According to r²SCAN, Cl→Al substitution (Cl in place of Al) at the Σ3 (112)[1-10] symmetric tilt GB in CsCl-structure IrAl (one solute per 0.88 nm² of boundary area) (remark: not checked against measurements) has an impurity segregation energy at the most favourable site with respect to a substitutional lattice site in bulk IrAl (negative = exothermic) of -1.34 eV.